When Be on In's site next to P on In's site in zinc-blende InP (F-43m) (charge +1, Cs symmetry, local vibrational mode: the 4th highest of 14 found about its light atoms) is calculated with r2SCAN (remark: further local modes may be missing; the cell may be too small), the share of the mode's kinetic energy (on the defect's P) is 0.60, the share of the mode's kinetic energy (on a P 2.27 Å from the defect's P, the higher in share of 2 such) is 0.16, the share of the mode's kinetic energy (on a P 2.27 Å from the defect's P, the lower in share of 2 such) is 0.09, the share of the mode's kinetic energy (on a P 2.28 Å from the defect's P) is 0.04, the share of the mode's kinetic energy (on a P 2.29 Å from the defect's P) is 0.03 and the angle of the motion from a ⟨110⟩ direction (for the defect's P) is 14 degrees. When B on Ga's site next to Li on Ga's site in wurtzite GaN (P63mc) (charge -1, C1 symmetry, local vibrational mode: the 7th highest of 9, in a phonon gap) is calculated with r2SCAN, the share of the mode's kinetic energy (on the defect's Li) is 0.26, the share of the mode's kinetic energy (on an N 1.97 Å from the defect's Li) is 0.21, the share of the mode's kinetic energy (on an N 1.96 Å from the defect's Li) is 0.16, the share of the mode's kinetic energy (on a nearby Ga) is 0.07 and the angle of the motion from the c axis (for the defect's Li) is 80 degrees. When a B-for-Ga substitution next to interstitial H in zincblende gallium arsenide (charge -1, C3v symmetry, local vibrational mode: the 3rd highest of 4, 2-fold degenerate) is calculated with r2SCAN, the share of the mode's kinetic energy (on the defect's B) is 0.91, the share of the mode's kinetic energy (on an As 2.14 Å from the defect's B, the highest in share of 3 such) is 0.02, the share of the mode's kinetic energy (on an As 2.14 Å from the defect's B, the 2nd highest in share of 3 such) is 0.02 and the share of the mode's kinetic energy (on an As 2.14 Å from the defect's B, the 3rd highest in share of 3 such) is 0.02. When an Al-for-Zn substitution next to a Sn-for-Zn substitution in B4 zinc oxide (charge +1, Cs symmetry, local vibrational mode: the highest of 7, mainly a stretch of O-Al) is calculated with r2SCAN (remark: the structure may be metastable in r2SCAN), the share of the mode's kinetic energy (on an O 1.76 Å from the defect's Al) is 0.63, the share of the mode's kinetic energy (on the defect's Al) is 0.30 and the angle of the motion from the c axis (for the defect's Al) is 25 degrees. We ran r2SCAN on a N-for-O substitution next to a Si-for-Y substitution in C-type yttrium oxide (charge +3, C1 symmetry, local vibrational mode: the 2nd highest of 5) and found that its share of the mode's kinetic energy (on the defect's Si) is 0.46, its share of the mode's kinetic energy (on an O 1.64 Å from the defect's Si) is 0.36, its share of the mode's kinetic energy (on an O 1.65 Å from the defect's Si) is 0.15 and its angle of the motion from a ⟨110⟩ direction (for the defect's Si) is 5 degrees.